Computed values

When the (110) surface of Ag4Cu (space group P4/mmm) (8.1 Å thin film) is calculated with GGA-PBEsol (remark: doubtful), the density of states within about 0.2 eV of the Fermi level is 0.288 states/eV per atom.

When a neutral scandium vacancy defect (Vac_Sc) in ScGaAlN3 (space group Cmc21) (24-atom supercell, elemental reference states) is calculated with DFT-LDA (remark: doubtful: it includes the strain energy of another functional's geometry), the formation energy is 9.83 eV.

We ran r2SCAN+rVV10 on the (010) surface of Nb5Cr (space group Cmmm) (20.0 Å thin film) (remark: doubtful: the k-mesh, or the interpolation on it, may be too coarse) and found that its work function is 4.66 eV.

We ran r²SCAN on a neutral tin vacancy defect (Vac_Sn) (7-fold site) in SrAu3Sn2 (space group P-1) (24 atoms per supercell) and found that its density of states within about 0.4 eV of the Fermi level is 0.328 states/eV per atom.